PbCd2SeTe2 [Cm] was studied in MACE-MPA-0 (machine-learned potential), where its formation energy per atom equals -0.43 eV/atom.

Zr6GaSb [Pm-3] was studied in DFT-r2SCAN (remark: doubtful), where its electron-phonon coupling constant λ equals 1.130 and its electronic mean free path at T = 300 K equals 1.197 nm.

Within vdW-DF-C09, Sr2Zn4AlGaGe2 [Amm2] is found to have a V/N of 19.8 Å³ per atom.

PbCd5Te5S [R3] was studied in DFT-HSE06 (remark: doubtful: it includes the strain energy of another functional's geometry), where its ΔH_mix relative to PbCd5S6 (R3) and PbCd5Te6 (R3) equals 17.39 meV per atom.

Mg2Zn4S5Se [P3m1] was studied in evGW0@r2SCAN, where its calculated direct band gap equals 3.407 eV.

ZnCd5S4Se2 [Cm] was studied in AM05, where its formation energy per atom equals -0.60 eV/atom.

PtPd2Cu [Cmmm] was studied in DFT-HSE06, where its v_t (polycrystal) equals 2.164 km/s and its Debye characteristic temperature from elastic data equals 298.6 K.

Within DFT-PBEsol, Ag2Sn [Cmcm] is found to have an average DOS within approximately ±0.4 eV of the Fermi level of 0.305 states/eV per atom and a maximum zone-centre phonon frequency ω_max of the modelled cell of 141.9 cm⁻¹.